First-principles data

Nb3Ti [P4/mmm, tetragonal] / r²SCAN / interband ε_2 at 3 eV: 18 / interband ε_2 at 5 eV: 15
Al2AuRu [Cmmm, orthorhombic] / r²SCAN / interband ε_2 at 3 eV: 11 / interband ε_2 at 5 eV: 11
AuGe2 [Pnnm, orthorhombic] / r²SCAN / interband ε_2 at 3 eV: 23 / interband ε_2 at 5 eV: 4.8
Ir2PtRh9 [P4/mmm, tetragonal] / r²SCAN / interband ε_2 at 3 eV: 16 / interband ε_2 at 5 eV: 3.9